Simulation summary

| Crystal | Space group | Case | Functional | Remark | Energy of formation [eV] |
|---|---|---|---|---|---|
| ZrAgCu | P-6m2 | neutral Zr-on-Ag antisite, 36-atom cell, from the pure elements | hybrid DFT (HSE06) | doubtful: it includes the strain energy of another functional's geometry | 1.4 |
| trigonal Na3MoCl6 | P-31c | neutral point defect V_{Cl}, 40-atom host supercell, chemical potentials taken from the elemental phases | r2SCAN+rVV10 | - | 3.8 |
| tetragonal ScPt9Sn2 | P4/mmm | neutral point defect Sc_{Sn}, 24-atom host supercell, chemical potentials taken from the elemental phases | SevenNet-l3i5 (machine-learned potential) | - | -2.7 |
| tetragonal Sc2BiO | P4/nmm | neutral point defect V_{O}, 32-atom host supercell, chemical potentials taken from the elemental phases | DFT (r2SCAN) | - | 6.1 |
| tetragonal La2Pd4GaAs3 | P-4m2 | neutral point defect Ga_{La}, 30-atom host supercell, chemical potentials taken from the elemental phases | DFT-PBEsol | - | 4.1 |
| tetragonal VMnAl2 | P4/mmm | neutral point defect Al_{V}, 32-atom host supercell, chemical potentials taken from the elemental phases | DFT-PBEsol | - | 0.0 |
| monoclinic CaMg8Al4 | C2/m | neutral point defect Ca_{i}, 26-atom host supercell, chemical potentials taken from the elemental phases | DFT (r2SCAN) | - | 2.2 |
| trigonal ordered ZrTa0.5Nb0.5Te4 | P-3m1 | neutral point defect V_{Zr}, 36-atom host supercell, chemical potentials taken from the elemental phases | BEEF-vdW | doubtful: it includes the strain energy of another functional's geometry | 4.4 |
| trigonal GaAl2PSb2 | P3m1 | neutral point defect Ga_{i}, 54-atom host supercell, chemical potentials taken from the elemental phases | DFT (r2SCAN) | doubtful | 1.7 |
| orthorhombic WMo2VSe8 | Pmm2 | neutral point defect W_{Se} (next to 2 Mo and 1 V), 24-atom host supercell, chemical potentials taken from the elemental phases | hybrid DFT (HSE06) | doubtful: it includes the strain energy of another functional's geometry | 4.1 |
| orthorhombic SrScPO | Pmc2_1 | neutral point defect O_{i}, 32-atom host supercell, chemical potentials taken from the elemental phases | hybrid DFT (HSE06) | doubtful: it includes the strain energy of another functional's geometry | -2.6 |
| orthorhombic Pb3SnSe4 | Pmn2_1 | neutral point defect Pb_{Se} (site 3 of 3), 32-atom host supercell, chemical potentials taken from the elemental phases | r2SCAN+rVV10 | doubtful | 2.4 |
| BaPtZn | P63/mmc | neutral Ba vacancy (site 2 of 2), 36-atom cell, from the pure elements | DFT (r2SCAN) | - | 2.9 |
| monoclinic Ba2Pd6BSb | C2/m | neutral point defect B_{Pd}, 30-atom host supercell, chemical potentials taken from the elemental phases | DFT-PBEsol | - | 1.6 |
| tetragonal Y2Ir4GaGe3 | P-4m2 | neutral point defect Ga_{Ir} (site 2 of 3), 30-atom host supercell, chemical potentials taken from the elemental phases | DFT-PBEsol | - | 1.3 |
| Ti3Ir2NiInAl2 | Amm2 | neutral Ti vacancy (site 1 of 2), 27-atom cell, from the pure elements | hybrid DFT (HSE06) | doubtful: it includes the strain energy of another functional's geometry | 3.9 |
| trigonal ZrCrGe | P31m | neutral point defect V_{Zr}, 27-atom host supercell, chemical potentials taken from the elemental phases | DFT (r2SCAN) | - | 3.7 |
| ScInAlN3 | C2/c | neutral Al-on-In antisite, 36-atom cell, from the pure elements | DFT (r2SCAN) | - | -2.7 |
| tetragonal La6SnSb | P4/mmm | neutral point defect V_{Sn}, 32-atom host supercell, chemical potentials taken from the elemental phases | SevenNet-l3i5 (machine-learned potential) | - | 2.4 |
| triclinic ordered Sn0.8Ge0.2S0.9Se0.1 | P1 | neutral point defect S_{Sn} (site 5 of 8), 40-atom host supercell, chemical potentials taken from the elemental phases | rMS-RPBEl | doubtful: it includes the strain energy of another functional's geometry | 1.8 |
| LaMnNP | P4/nmm | neutral La vacancy, 32-atom cell, from the pure elements | hybrid DFT (HSE06) | doubtful: it includes the strain energy of another functional's geometry | 4.6 |
| YSc3Zn8 | P3m1 | neutral Sc vacancy (next to 1 Sc, 3 Y and 12 Zn), 36-atom cell, from the pure elements | DFT (r2SCAN) | - | 1.1 |
| hexagonal Ca5Bi3 | P6_3/mcm | neutral point defect V_{Bi}, supercell of 32 atoms, under calcium-rich conditions | DFT-PBEsol | - | 0.6 |
| orthorhombic NbW2ReSe8 | Imm2 | neutral point defect F_{i}, 24-atom host supercell, chemical potentials taken from the elemental phases | DFT (LDA) | doubtful: it includes the strain energy of another functional's geometry | -0.5 |